Simulation summary

reconstructed clean m-HfO2(001) surface, subsequently with O exchanged for 2 F (8.5 per nm²), recoil ejection of HfF5 from the surface, E_kick = 9.425 eV away from the surface along its normal, on HfF5 as a whole incl. bridging ligands, single run, 1 Hf-O, 1 Hf-F and 5 F-Hf anchoring bonds, Hf 1.57 Å below the topmost atom, 1.06 nm² cell, 0 K, fragment tracked as kicked atoms with attached ligands, dissociated ones removed
functional: r²SCAN molecular dynamics
remark: may be off, as the trajectory didn't conserve energy well
greatest force pulling the departing fragment back: 5.72 eV/Å
rise of the departing fragment at the greatest force: 0.49 Å

single Br atom interacting with a perfect free-standing monolayer of 1H-WS2, TS geometry for crossing the membrane
functional: r²SCAN+rVV10
remark: bonds of the sheet break open; new bonds form within the sheet
harmonic wavenumber of the guest with the sheet held still (highest mode): 345 cm-1
harmonic wavenumber of the guest with the sheet held still (2nd highest mode): 202 cm-1
harmonic wavenumber of the guest with the sheet held still (3rd highest mode): 140 cm-1

CH2CHCH2 on Al/Ir-terminated IrAl(110) in the presence of preadsorbed Al(CH3) (5.9 × 10¹⁴ cm⁻²), cell cross-section 1.02 nm^2
functional: rev-vdW-DF2
remark: this method missed its lab check on clean surfaces; it binds differently on the clean surface
change in adsorption energy from the clean surface (positive if weaker): 2.29 eV

hydroxylated α-cristobalite SiO2(101) (single silanols, 4.9 OH/nm²), band of the Si-O stretch of OH bonded to Si (mixed with the bend of OH bonded to Si; the lower in wavenumber of 2 such; one mode per cell) at the reacting site after the step O-MoCl4* + BEt3 → O-MoEtCl3* + BEt2Cl (earlier: MoCl5 binds at O-H and loses Cl as HCl), supercell cross-section 1.6 nm²
functional: rev-vdW-DF2
remark: such values missed their lab check in r2SCAN+rVV10; the product may have lower forms
harmonic wavenumber: 869 cm-1

a Si dangling bond (backed by two O and one Si) with Sb in place of the Si near the interface of SiO2 on Si0.75Ge0.25(110) strained to Si, 1.4 Å into the amorphous SiO2 from interface 1
functional: r²SCAN
remark: one site in one model; shallow levels aren't counted
stable charge across the gap of Si0.75Ge0.25: 0.00 e

bare ZrN(100) surface, ordered monolayer of the phosphonic acid C6H7O3P (R-PO(OH)2 → RPO3H* + ½ H2, R = phenyl), molecular coverage 3.82 nm⁻², 2 per periodic cell
functional: optB88-vdW on rev-vdW-DF2 geometries
remark: not checked against measurements
reaction energy per molecule (from the uncoated surface and the gas, negative if favourable): -4.53 eV

m-zirconium dioxide, fluorine replacing oxygen adjacent to magnesium replacing zirconium, charge 0, spin 1/2, on the O site with 3 Zr at a mean 2.09 Å, about C1 symmetry, nucleus: Mg with 1 F at 2.06 Å and 6 O at 2.14 to 2.45 Å, part of the defect, 2.18 Å from the atom with the most spin
functional: PBEsol on HSE06 geometries
remark: this charge is never the stable one
quadrupole coupling eQVzz/h of ²⁵Mg: -3.58 MHz
net spin on the atom (in its Voronoi cell): -0.002 electrons

amorphous In-Ga-Zn oxide (In:Ga:Zn = 1:3:6), O atom (bonded to 1 Ga and 3 Zn; 2.93 Å from the defect) at interstitial H (charge -1; as H on metal; nearest metals Zn at 1.7 Å, Zn at 1.8 Å, Zn at 1.9 Å, Zn at 2.4 Å and Ga at 3.1 Å)
functional: LAK on r²SCAN geometries
remark: such values missed their lab check; a learned potential made the glass; usually not the lowest form at this charge; includes a lasting rearrangement of the glass
quadrupole coupling C_Q of ¹⁷O: 2.06 MHz

V_Ge near the pseudomorphic Ge/Si(001) interface, 2.2 Å on the Ge side of interface 1, site bonded to 4 Ge atoms
functional: HISS
remark: one site in one model; shallow levels aren't counted
stable charge with the Fermi level at the VBM of Ge: 0.00 e
stable charge with the Fermi level at the CBM of Ge: -2 e

MoOI4_ads → MoOI3_ads + I_ads on silicon-terminated Mo5Si3(110)
functional: rev-vdW-DF2
Mo-I distance in the transition state (breaking bond): 3.38 Å
magnitude of the transition state's imaginary frequency (rigid slab): 50 cm-1
net Bader charge on the adsorbate in the transition state: -1.55 e
zero-point correction to the forward barrier: -0.01 eV

added Be atom in a-Ta50C25N25, largest-void insertion with ionic relaxation, mean of the per-site values
functional: r²SCAN
remark: not checked against measurements; a learned potential made the glass; the glass settled further at some sites; an estimate, as the glass settled further at some sites
solution energy (against bulk Be): -0.21 eV

the reaction Zn(C2H5)2* → Zn(C2H5)* + C2H5* on Ru(0001) precovered with 4.9 C2H5 per nm², 1.02 nm² cell
functional: r²SCAN+rVV10//rev-vdW-DF2
remark: the same calculation in rev-vdW-DF2 missed its lab check on clean surfaces' barriers; an adsorbed state may be short-lived; the layer has a lower arrangement that the search missed; the search may have missed a lower arrangement of the layer; no saddle, as the path falls straight to the products
energy of the proposed path's top above the adsorbed reactant: 0.14 eV